Calculated properties

* Ca$_4$As$_2$S (I$\bar{4}$2d), (0 0 1) surface plane, outermost layer a half-occupied layer of S, subsurface 2 Ca, from the bulk band edges: HSE06 hybrid DFT ionization potential 4.00 eV
* CuInSeS (Cc), $\mathrm{V_{In}}$ center, under the most favorable growth conditions for the defect: r2SCAN with HSE06 band edges (remark: further charges may be stable) formation energy with Fermi level in mid gap 2.25 eV